DFT-r2SCAN predicts that a H interstitial defect (H_i) in BaSrAl4 (No. 44) has an interstitial hydrogen binding energy of 0.12 eV, a relaxation volume of one H interstitial of 5.5 Å^3 and a change in total magnetization of the cell upon insertion of one H atom of 0.00 μ_B.
DFT-r2SCAN gives interstitial H in Gd2PtAl6Ge4 (R-3m) an interstitial hydrogen binding energy of -0.53 eV, a relaxation volume of one H interstitial of 4.0 Å^3 and a change in total magnetization of the cell upon insertion of one H atom of -0.39 μ_B.
DFT-r2SCAN predicts that interstitial H in U2Mo3Ge4 (P21/c) has an interstitial hydrogen binding energy of 0.00 eV, a relaxation volume of one H interstitial of 1.8 Å^3 and a change in total magnetization of the cell upon insertion of one H atom of -0.57 μ_B.
DFT-r2SCAN predicts that interstitial H in ThAl4 (Imma) has an interstitial hydrogen binding energy of -0.02 eV, a relaxation volume of one H interstitial of 1.2 Å^3 and a change in total magnetization of the cell upon insertion of one H atom of 0.00 μ_B.
DFT-r2SCAN gives a H interstitial defect (H_i) in LuCuGa3 (No. 119) an interstitial hydrogen binding energy of -0.53 eV, a relaxation volume of one H interstitial of 5.7 Å^3 and a change in total magnetization of the cell upon insertion of one H atom of 0.00 μ_B.
DFT-PBE predicts that interstitial H in ScNiB4 (Cmmm) has an interstitial hydrogen binding energy of -1.04 eV, a relaxation volume of one H interstitial of 2.3 Å^3 and a change in total magnetization of the cell upon insertion of one H atom of 0.00 μ_B.
DFT-r2SCAN predicts that interstitial H in ScCu2GeSi (P4/nmm) has an interstitial hydrogen binding energy of -0.94 eV, a relaxation volume of one H interstitial of 2.6 Å^3 and a change in total magnetization of the cell upon insertion of one H atom of 0.00 μ_B.
DFT-r2SCAN predicts that a H interstitial defect (H_i) in DyMg3 (No. 225) (remark: 4f moments left out) has an interstitial hydrogen binding energy of 0.21 eV, a relaxation volume of one H interstitial of 0.5 Å^3 and a change in total magnetization of the cell upon insertion of one H atom of 0.00 μ_B.
DFT-r2SCAN predicts that interstitial H in ZrGeSi (Cmcm) has an interstitial hydrogen binding energy of -1.01 eV, a relaxation volume of one H interstitial of 3.4 Å^3 and a change in total magnetization of the cell upon insertion of one H atom of 0.00 μ_B.
DFT-r2SCAN gives interstitial H in ZrGa3 (I4/mmm) an interstitial hydrogen binding energy of -0.52 eV, a relaxation volume of one H interstitial of 2.6 Å^3 and a change in total magnetization of the cell upon insertion of one H atom of 0.00 μ_B.
DFT-r2SCAN predicts that a H interstitial defect (H_i) in AuCu3-type LaPd3 has an interstitial hydrogen binding energy of 0.15 eV, a relaxation volume of one H interstitial of 3.7 Å^3 and a change in total magnetization of the cell upon insertion of one H atom of 0.00 μ_B.
DFT-PBE predicts that a H interstitial defect (H_i) in Gd3Y2Pt2Sb (No. 121) has an interstitial hydrogen binding energy of 0.98 eV, a relaxation volume of one H interstitial of 1.2 Å^3 and a change in total magnetization of the cell upon insertion of one H atom of 0.11 μ_B.
DFT-r2SCAN predicts that a H interstitial defect (H_i) in Ba3Pd8 (No. 115) has an interstitial hydrogen binding energy of 0.59 eV, a relaxation volume of one H interstitial of 7.8 Å^3 and a change in total magnetization of the cell upon insertion of one H atom of 0.00 μ_B.
DFT-r2SCAN predicts that a H interstitial defect (H_i) in TaNbC2 (No. 194) has an interstitial hydrogen binding energy of -0.94 eV, a relaxation volume of one H interstitial of 2.2 Å^3 and a change in total magnetization of the cell upon insertion of one H atom of 0.00 μ_B.
DFT-r2SCAN gives a H interstitial defect (H_i) in NiGa (No. 191) an interstitial hydrogen binding energy of -0.59 eV, a relaxation volume of one H interstitial of 2.7 Å^3 and a change in total magnetization of the cell upon insertion of one H atom of 0.00 μ_B.
DFT-r2SCAN predicts that a H interstitial defect (H_i) in TiNbSi3Sb (No. 63) has an interstitial hydrogen binding energy of -1.16 eV, a relaxation volume of one H interstitial of 3.1 Å^3 and a change in total magnetization of the cell upon insertion of one H atom of 0.00 μ_B.
DFT-r2SCAN gives a H interstitial defect (H_i) in CaMg2Pt (No. 63) an interstitial hydrogen binding energy of 0.32 eV, a relaxation volume of one H interstitial of 1.8 Å^3 and a change in total magnetization of the cell upon insertion of one H atom of 0.00 μ_B.
DFT-r2SCAN predicts that a H interstitial defect (H_i) in α-MgPd3 (No. 139) has an interstitial hydrogen binding energy of 0.42 eV, a relaxation volume of one H interstitial of 2.2 Å^3 and a change in total magnetization of the cell upon insertion of one H atom of 0.00 μ_B.
DFT-r2SCAN predicts that a H interstitial defect (H_i) in Ca5Pd2Sn (No. 140) has an interstitial hydrogen binding energy of 1.00 eV, a relaxation volume of one H interstitial of -5.9 Å^3 and a change in total magnetization of the cell upon insertion of one H atom of 0.00 μ_B.
DFT-r2SCAN gives a H interstitial defect (H_i) in Y4MgNi4 (No. 71) an interstitial hydrogen binding energy of 0.56 eV, a relaxation volume of one H interstitial of 4.5 Å^3 and a change in total magnetization of the cell upon insertion of one H atom of 0.00 μ_B.
DFT-r2SCAN predicts that a H interstitial defect (H_i) in Ra3Pd8 (No. 115) has an interstitial hydrogen binding energy of 0.75 eV, a relaxation volume of one H interstitial of 7.0 Å^3 and a change in total magnetization of the cell upon insertion of one H atom of 0.00 μ_B.
DFT-r2SCAN gives a H interstitial defect (H_i) in DyGa3 (No. 221) (remark: 4f moments left out) an interstitial hydrogen binding energy of -0.59 eV, a relaxation volume of one H interstitial of 5.2 Å^3 and a change in total magnetization of the cell upon insertion of one H atom of 0.00 μ_B.
DFT-r2SCAN predicts that a H interstitial defect (H_i) in ZrCu2Si2 (No. 139) has an interstitial hydrogen binding energy of -1.49 eV, a relaxation volume of one H interstitial of 3.5 Å^3 and a change in total magnetization of the cell upon insertion of one H atom of 0.00 μ_B.
DFT-r2SCAN predicts that a H interstitial defect (H_i) in CaGdPd6 (No. 51) has an interstitial hydrogen binding energy of 0.55 eV, a relaxation volume of one H interstitial of 2.9 Å^3 and a change in total magnetization of the cell upon insertion of one H atom of 0.05 μ_B.